Computed values

RbAgTiF6 (P312), on the lattice of KAgTiF6 by r2SCAN meta-GGA (remark: without LO-TO splitting) -> highest zone-center phonon 603 cm-1
Li₂GeSe₃ (Imm2) by HSE06 hybrid DFT (remark: without LO-TO splitting) -> highest zone-center phonon 360 cm-1
Ba₂PdAuP₂ (P6̄m2), at p = 2 GPa by DFT (PBEsol) (remark: without LO-TO splitting) -> highest zone-center phonon 278 cm-1
LiFeF₆ (P312), cell parameters taken from LiRuF₆ by HSE06 hybrid DFT (remark: without LO-TO splitting) -> highest zone-center phonon 682 cm-1
TeSe₂ (C2) by PET-MAD-S 1.6+D3(BJ) (machine-learned potential) (remark: doubtful: it relaxed to a cell whose proportions differ from the given one's by over 8%; without LO-TO splitting) -> highest zone-center phonon 211 cm-1
HfZrO₄ (Pmn2₁) by r2SCAN meta-GGA (remark: without LO-TO splitting) -> highest zone-center phonon 699 cm-1
Y₂Ni₂Ga (Immm), biaxially strained by +1.5% in the (001) plane, cell otherwise fixed by DFT (PBEsol) (remark: without LO-TO splitting) -> highest zone-center phonon 194 cm-1
Ta₄W (R3̄m), uniaxial [112̄0] strain of -4.5% by MACE-MPA-0 (machine-learned potential) (remark: without LO-TO splitting) -> highest zone-center phonon 164 cm-1